Computed values

At the r²SCAN level, a Ga atom (bonded to 4 O at 1.81 to 1.90 Å) (the higher in coupling of 2 such) in amorphous InGaZnO4 of low density (4.75 g/cm³) (defect-free, quenched sample 1) (remark: such values missed their lab check; a learned potential made the glass; the sign means little, as η is near 1) shows a gallium-71 quadrupolar coupling C_Q of 17.9 MHz and an electric-field-gradient (EFG) asymmetry η of 0.90.
At the HSE06 on r2SCAN geometries level, a Ga atom (bonded to 4 O at 1.83 to 1.89 Å) in non-crystalline Ga2O3 (defect-free, quenched sample 4) (remark: such values missed their lab check; a learned potential made the glass; the sign means little, as η is near 1) shows a gallium-71 quadrupolar coupling C_Q of 10.6 MHz.